DFT results

With r²SCAN+rVV10, we obtain for SiH2Cl2 adsorbed on Ru(0001), with a quarter layer of O in hcp hollows (2×2) (coverage 0.99 per nm², intact) (remark: at best metastable, as a reacted form is lower in r2SCAN+rVV10) a shortest Cl_ads–Ru_surf bond distance of 2.56 angstrom, a maximum change in Si–Cl bond length upon adsorption of 0.064 angstrom and a maximum change in Si–H bond length upon adsorption of -0.004 angstrom.